hexagonal dipalladium silicide (space group P-62m), In_i / RPBE on r2SCAN geometries (remark: not checked against measurements) / heat of solution of In from bulk indium: 0.49 eV
hexagonal tantalum disilicide (space group P6_222), Sb_Si / optB86b-vdW on r2SCAN geometries (remark: not checked against measurements) / heat of solution of antimony (references: bulk Sb and bulk Si): 1.84 eV